First-principles data

crystal; space group; theory; remark; formation energy [eV per atom]; measured
silver indium diselenide; No. 166; MACE-MPA-0 (machine-learned potential); -; -0.35; AgInSe2 (I-42d): formation enthalpy -241.8 kJ/mol
TaCuZn2; No. 123; hybrid DFT (HSE06); -; -0.07; -
Na3AuTe2; No. 167; r2SCAN+D4; -; -0.87; -
GaAl4N5; No. 44; DFT (LDA); doubtful: it includes the strain energy of another functional's geometry; -1.48; -
CoBiTe; No. 31; WC; doubtful: it includes the strain energy of another functional's geometry; -0.17; -
Ca2PtAu3; No. 166; DFT (r2SCAN); -; -0.75; -
Ga4NP3; No. 160; PET-OMAD-S (machine-learned potential); -; -0.28; -
YCuSi; P-6m2; DFT (r2SCAN); doubtful: it relaxed to a cell whose proportions differ from the given one's by over 8%; -0.72; -
K2GaInO4; No. 10; DFT (r2SCAN); -; -1.83; -
Al5As2Sb3; No. 166; MACE-MPA-0 (machine-learned potential); -; -0.06; -
TaWMo2Si8; Pmmm; r2SCAN+SOC; -; -0.40; -
SrZnP; No. 12; hybrid DFT (HSE06); -; -0.83; -
boron monosulfide; No. 160; RPA@r2SCAN; -; -0.60; -
AgCuZnSnTe4; No. 82; hybrid DFT (HSE06); doubtful: it includes the strain energy of another functional's geometry; -0.33; -
La3YAl4S12; No. 6; DFT (PBEsol); -; -1.67; -
Sr2IrGaN; No. 123; SevenNet-l3i5 (machine-learned potential); -; -0.40; -